{"compound": "surface reaction of adsorbed ScBr2 with adsorbed H, giving adsorbed ScBr and HBr, on the mixed Sc/Si-terminated (010) face of ScSi with axes ordered c < a < b", "method": "harmonic transition-state theory on r2SCAN+rVV10//rev-vdW-DF2", "remark": "the same calculation in rev-vdW-DF2 missed its lab check on barriers; no saddle, and the path may rise further", "log10 of the forward rate constant in s⁻¹ (200 °C, per site at unit coverages)": -24.4, "log10 of the forward rate constant in s⁻¹ (300 °C, per site at unit coverages)": -17.7, "log10 of the forward rate constant in s⁻¹ (400 °C, per site at unit coverages)": -12.9}
{"compound": "monoclinic hafnia", "system": "Zr–Zr complex (Zr_{Hf}–Zr_{Hf}), N↑ − N↓ equivalent to 0 μB at q = 0 and 1 μB at q = -1", "method": "HISS", "remark": "from an extrapolated curve; such values missed their lab check", "relaxation energy (charge -1, from the geometry of charge 0) [eV]": 0.79, "Huang Rhys factor (charge -1, from the geometry of charge 0)": 17}
{"compound": "clean (110) surface of AlSb", "system": "reaction GaCl3(g) → GaCl2* + Cl* (dissociative adsorption; GaCl2 goes to the Sb atom and Cl to the Al atom) at two bonded surface atoms (bare Al and bare Sb), surface cell area 1.61 nm²", "method": "HSE06-D3(BJ)//r2SCAN+rVV10", "remark": "not checked against measurements; other bonds change too", "reaction energy (from the separated reactants to the product) [eV]": -2.45}
{"compound": "the gas-phase protolysis W(NH2)2Cl4 + NH3 → W(NH2)3Cl3 + HCl", "method": "transition-state theory with Eckart tunneling on r2SCAN-D4//ωB97X-D3(BJ)", "remark": "the same calculation in ωB97M-V missed its lab check on rates", "log10 of the rate constant in cm³ molecule⁻¹ s⁻¹ (100 °C, high-pressure limit)": -17.2, "log10 of the rate constant in cm³ molecule⁻¹ s⁻¹ (200 °C, high-pressure limit)": -16.5, "log10 of the rate constant in cm³ molecule⁻¹ s⁻¹ (300 °C, high-pressure limit)": -16.0, "log10 of the rate constant in cm³ molecule⁻¹ s⁻¹ (400 °C, high-pressure limit)": -15.6}
{"compound": "bare rutile TiO2(110)", "system": "reaction H2 → H* + H* (dissociative adsorption), 1.15 nm² cell", "method": "HSE06-D3(BJ)//r2SCAN+rVV10", "remark": "r2SCAN+rVV10 missed its lab check on barriers; sensitive to the slab's thickness", "activation barrier (from the adsorbed state) [eV]": 0.80, "transition-state energy (relative to the separated reactants) [eV]": 0.59, "overall barrier (largest rise from any state to a later one) [eV]": 0.80}
{"compound": "amorphous InGaZnO_x (In/Ga/Zn molar ratio 10/1/1)", "system": "In atom (bonded to 5 O at 2.04 to 2.15 Å), defect-free, melt-quenched sample 5", "method": "HSE06 on r2SCAN geometries", "remark": "such values missed their lab check, which had only other elements; a learned potential made the glass", "quadrupole coupling C_Q of ¹¹⁵In [MHz]": 175}
{"compound": "single Pb adatom on clean InP(110)", "method": "transition-state theory on HSE06//r2SCAN+rVV10 with r2SCAN+rVV10's prefactor", "remark": "the same calculation in r2SCAN+rVV10 missed its lab check on barriers", "rate per path of hopping in the second easiest direction (25 °C) [s⁻¹]": 0.0011, "rate per path of hopping in the second easiest direction (100 °C) [s⁻¹]": 1.2, "rate per path of hopping in the second easiest direction (250 °C) [s⁻¹]": 3600, "rate per path of hopping in the second easiest direction (400 °C) [s⁻¹]": 300000}
{"compound": "amorphous InGaZnO_x (In/Ga/Zn molar ratio 3/1/2)", "system": "O atom (bonded to 3 In and 1 Zn; 3.80 Å from the defect) at interstitial H (charge -1; as a hydroxyl; nearest metals Ga at 2.4 Å, Ga at 2.5 Å, In at 2.6 Å, In at 2.7 Å and Zn at 3.2 Å)", "method": "r2SCAN", "remark": "such values missed their lab check; a learned potential made the glass; it may ionize in a larger cell; metals trap two of the electrons, and in HSE06 such forms are almost never as stable as charge +1", "quadrupole coupling C_Q of ¹⁷O [MHz]": -2.12, "field-gradient asymmetry η": 0.65}
{"compound": "reaction ZrCp2Cl2* + Al(N(CH3)2)2* → ZrCp2Cl* + Al(N(CH3)2)2Cl* on Al-terminated D023-ZrAl3(110)", "method": "rev-vdW-DF2", "remark": "this method missed its lab check", "activation barrier from the separately adsorbed reactants [eV]": 0.52}
{"compound": "the reaction MoHCp(CO)3* → MoH(CO)3* + (Cp)* on Mo(110) precovered with 11.4 O per nm²", "system": "1.75 nm² cell", "method": "RPBE//rev-vdW-DF2", "remark": "the layer has a lower arrangement that the search missed; the barrier may be far too high, as the path may not begin at the reactant's lowest pose; the layer rearranges into a higher form than its reference, and a lower one may exist; DFT didn't follow the whole path; the clean surface's value is doubtful", "energy of the transition state less that on the clean surface, both relative to the gas [eV]": 4.46}
{"compound": "one Ga atom on free-standing monolayer 1H-MoTe2 with one Mo vacancy", "method": "HSE06+rVV10 on r2SCAN+rVV10 geometries", "remark": "not checked against measurements; a trap on the path costs more to leave; the highest hop lies on one face, not in the crossing; assumes that the spin changes freely; leaving the opening costs more", "barrier to pass through the sheet from where it lands [eV]": 0.30}
{"compound": "amorphous InGaZnO_x (In/Ga/Zn molar ratio 2/3/1)", "system": "In atom (neighbours O at 2.12, 2.15, 2.15 and 2.30 Å; H at 1.82 Å; nearest metal Zn at 3.04 Å; 1.82 Å from the defect) at interstitial H (charge -1; as H on metal; nearest metals In at 1.8 Å, Ga at 1.9 Å, In at 2.5 Å, Zn at 2.6 Å and In at 3.2 Å)", "method": "HSE06 on r2SCAN geometries", "remark": "such values missed their lab check, which had only other elements; a learned potential made the glass; usually not the lowest form at this charge", "quadrupole coupling C_Q of ¹¹⁵In [MHz]": 275, "field-gradient asymmetry η": 0.37}
{"compound": "zinc-blende GaP", "space_group": "F-43m", "system": "N on P's site next to a vacancy of Ga, charge -2, spin 1/2, about C1 symmetry, nucleus: P with 3 Ga at 2.34 to 2.37 Å, with the most spin", "method": "HSE06", "remark": "the isotropic part lacks core polarization", "isotropic ³¹P hyperfine coupling a [MHz]": 553, "axial ³¹P hyperfine coupling b (A∥ = a + 2b) [MHz]": 140}
{"compound": "amorphous In-Zn oxide (In:Zn = 1:1)", "system": "hydroxyl's O at interstitial H (charge -1; with two electrons trapped on metals)", "method": "r2SCAN ΔSCF", "remark": "a learned potential made the glass; most sites may ionize in a larger cell; some sites aren't minima in HSE06; most sites include a lasting rearrangement of the glass; most sites are probably less stable than at charge +1", "scatter (1σ) of the core-level O 1s binding-energy shift (over 30 sites) [eV]": 0.44}
{"compound": "beta-gallium(III) oxide", "space_group": "C2/m, No. 12", "system": "S–vacancy complex (S_{O}–V_{Ga}), CN(Ga site) = 4 O at 1.84 Å on average, CN(O site) = 3 Ga at 1.91 Å on average, total moment 0 μ_B in the -1 charge state and 1 μ_B in the -2 charge state, using the metastable structure of the -1 charge state", "method": "r2SCAN", "remark": "the same atoms are lower as another defect; a lower electronic state was found; one charge is never the lowest (negative U); one vibration describes it poorly; the host also self-traps holes; such barriers missed their lab check, and real ones can be far lower", "classical capture barrier from the configuration-coordinate curves (hole capture at charge -2) [eV]": 0.02}
{"compound": "h-boron nitride", "system": "Mg–vacancy complex (Mg_{B}–V_{N}), at the measured lattice, charge +1, spin 1/2, about Cs symmetry, nucleus: N with 2 B at 1.42 Å and 1 Mg at 1.98 Å, with the most spin, mean of 2 alike", "method": "HSE06", "isotropic ¹⁴N hyperfine coupling a [MHz]": 44.5, "axial ¹⁴N hyperfine coupling b (A∥ = a + 2b) [MHz]": 21.2, "quadrupole coupling eQVzz/h of ¹⁴N [MHz]": 2.16, "field-gradient asymmetry η": 0.46, "net spin on the atom (in its Voronoi cell) [electrons]": 0.406, "net s spin on the atom (in its PAW sphere) [electrons]": 0.021}
{"compound": "the aqueous cleavage of the Si-N bond of SiF3-N(CH3)SiH3 (a cluster model of SiCN) by water", "system": "3 further explicit waters, in pure water, associative path", "method": "r2SCAN-D4/SMD//B3LYP-D4", "remark": "this method missed its lab check; no saddle was found, so a constrained structure stands in for it", "Gibbs energy of the third transition state relative to the separated reactants (Si-N breaks, 25 °C) [kJ/mol]": -21.1}
{"compound": "interstitial O near the Si(110)/SiO2 interface", "system": "1.2 Å into the Si from interface 2, bonded to 2 Si at charge 0 and to 2 Si at charge -2, E_F at the Si VBM, vs. O2 molecules", "method": "HSE06", "remark": "one site in one model; not checked against measurements", "formation energy (charge 0) [eV]": -3.55}
{"compound": "La on Si's site with added H near the interface of nitrided SiO2 on the polar faces of 4H-SiC", "system": "interface 1, nitrided SiO2 against the Si face ((0001)) of 4H-SiC, 2.9 Å into the 4H-SiC", "method": "HISS", "remark": "one site in one model; one charge is only metastable; not checked against measurements", "transition level above valence band of 4H-SiC (-1/-2) [eV]": 3.69}
{"compound": "pristine Re(0001)", "system": "ordered monolayer of the thiol C6H6S (R-SH → RS* + ½ H2, R = phenyl), packing density 5.08 molecules/nm², 2 per supercell", "method": "r2SCAN+rVV10 on rev-vdW-DF2 geometries", "remark": "not checked against measurements", "reaction energy per molecule (from the uncoated surface and the gas, negative if favourable) [eV]": -2.40, "work function of the uncoated surface [eV]": 5.17}
{"compound": "gas-phase oxidative addition Rh(MeCp) + SiHCl3 → RhH(SiCl3)(MeCp)", "method": "PBE0-D3(BJ) on a saddle from the learned potential OrbMol-v2", "remark": "not checked against measurements; DFT didn't confirm this saddle", "transition-state electronic energy relative to the separated reactants (triplet path, step 2 of 2) [kJ/mol]": -154.2}
{"compound": "amorphous In-Zn oxide (In:Zn = 2:1)", "system": "O atom (bonded to 2 In and 1 Zn at 1.86 to 2.09 Å), defect-free, quenched sample 6", "method": "r2SCAN", "remark": "such values missed their lab check; a learned potential made the glass", "quadrupole coupling C_Q of ¹⁷O [MHz]": 3.91, "field-gradient asymmetry η": 0.61}
{"compound": "amorphous InGaZnO_x (In/Ga/Zn molar ratio 3/1/1)", "system": "In atom (bonded to 6 O at 2.10 to 2.26 Å), defect-free, melt-quenched sample 7", "method": "r2SCAN", "remark": "such values missed their lab check, which had only other elements; a learned potential made the glass", "quadrupole coupling C_Q of ¹¹⁵In [MHz]": 150, "field-gradient asymmetry η": 0.29}
{"compound": "amorphous InGaZnO_x (In/Ga/Zn molar ratio 3/2/1)", "system": "Zn atom (bonded to 4 O at 1.92 to 2.04 Å), defect-free, melt-quenched sample 5", "method": "HSE06 on r2SCAN geometries", "remark": "such values missed their lab check; a learned potential made the glass; the sign means little, as η is near 1", "quadrupole coupling C_Q of ⁶⁷Zn [MHz]": -19.2}
{"compound": "SiO2(101) (α-cristobalite, single SiOH: 4.9 nm⁻²)", "system": "C atom (in C9H22O4V; bonded to 3 H and C; one of 6 alike) of the adsorbed product of the step O-H* + VO(OiPr)3 → O-V(OH)(OiPr)3*, adsorption density 0.61 nm⁻²", "method": "PBEsol ΔSCF on r2SCAN+rVV10 geometries", "remark": "its lab check passed, but had no case like this; the product may have lower forms", "core-level C 1s binding energy (from the vacuum level of the adsorbate-free surface, calibrated to one measured line) [eV]": 290.33}
{"compound": "hydrogen interstitial (H_i) in amorphous In-Si oxide with In:Si = 14:1", "system": "152-atom model no. 5", "method": "r2SCAN + transition-state theory", "remark": "a learned potential made the glass; not checked against measurements", "ratio of the proton's diffusivity to the deuteron's (at 100 °C)": 1.3, "ratio of the proton's diffusivity to the deuteron's (at 200 °C)": 1.3, "ratio of the proton's diffusivity to the deuteron's (at 300 °C)": 1.3, "ratio of the proton's diffusivity to the deuteron's (at 400 °C)": 1.3}
{"compound": "aqueous [Au(C3H3O4)(H2O)3]²⁺", "system": "square planar, singlet, ligand bound by 1 carboxyl O, protonated at carboxyl O; ligand, in any protonation state: malonate", "method": "B3LYP-D4/C-PCM with no outer waters", "O-H bond length of the most positive H [Å]": 0.981, "zero-point energy [kJ/mol]": 379.1, "coordination number of Au": 4}
{"compound": "otherwise clean GaSb(110) surface", "system": "reaction AsH2C(CH3)3(g) + Cl* → AsHC(CH3)3* + HCl(g) (exchange with a surface group; the molecule's H atom bonds to the surface group's Cl atom, and the rest of the molecule stays on the surface) at a surface Ga atom, H* on an Sb next to the site, 1.58 nm² cell", "method": "r2SCAN+rVV10", "H-Cl distance at the transition state (a bond that the reaction forms) [Å]": 1.31, "As-H distance at the transition state (a bond that the reaction breaks) [Å]": 2.72, "Ga-Cl distance at the transition state (a bond that the reaction breaks) [Å]": 2.77, "lower bound on the transition state's imaginary frequency [cm-1]": 184}
{"compound": "freestanding (-111)-oriented monoclinic HfO2 (P21/c) thin film with a thickness of 6 cation layers", "system": "2 Hf of the second cation layer replaced by Al, with 1 O vacancy, per 44 Å² cell, no adsorbates", "method": "r2SCAN+rVV10", "remark": "not checked against measurements; includes a move of the O vacancy to the surface", "mean change on doping in the bond vectors of cation layer 1 (counted from the face near the dopants) [Å]": 0.92, "mean change on doping in the bond vectors of cation layer 2 (counted from the face near the dopants) [Å]": 0.59, "mean change on doping in the bond vectors of cation layer 3 (counted from the face near the dopants) [Å]": 0.22, "mean change on doping in the bond vectors of cation layer 4 (counted from the face near the dopants) [Å]": 0.11, "mean change on doping in the bond vectors of cation layer 5 (counted from the face near the dopants) [Å]": 0.06, "mean change on doping in the bond vectors of cation layer 6 (counted from the face near the dopants) [Å]": 0.04}
{"compound": "Sb_n cluster (n = 2) on a 4H-SiC(0001) slab with all top Si atoms singly H-terminated", "system": "most stable cluster geometry obtained, surface reaction not included", "method": "r2SCAN+rVV10", "remark": "this method missed its lab check; rests on an intact structure that is metastable against reacting with the surface", "binding energy per atom against isolated adatoms (positive if bound) [eV]": 1.38, "energy to detach one atom as an isolated adatom [eV]": 2.77}
{"compound": "hexagonal pentatitanium trisilicide (Ti5Si3)", "space_group": "P63/mcm, No. 193", "system": "vacancy-mediated La diffusion, occupying the Ti lattice site, associated with a missing Ti atom", "method": "RPBE on r2SCAN geometries", "remark": "the same calculation in r2SCAN missed its lab check; an upper bound", "activation energy of diffusion at a fixed vacancy concentration [eV]": 2.29}
{"compound": "amorphous In-Ga-Zn oxide (In:Ga:Zn = 2:1:3)", "system": "O atom (neighbours Zn at 1.96 Å (which has 5 O), Zn at 2.06 Å (4 O), In at 2.17 Å (5 O), In at 2.31 Å (5 O)), defect-free, quenched sample 7, 1 eV broadening, energy scale calibrated to ZnO's measured peak", "method": "LAK with a full core hole on r2SCAN geometries", "remark": "not checked against measurements; a learned potential made the glass", "peak cross-section of the O K-edge absorption (1st of 3 peaks) [Mb]": 1.04, "peak cross-section of the O K-edge absorption (2nd of 3 peaks) [Mb]": 0.93, "peak cross-section of the O K-edge absorption (3rd of 3 peaks) [Mb]": 0.46}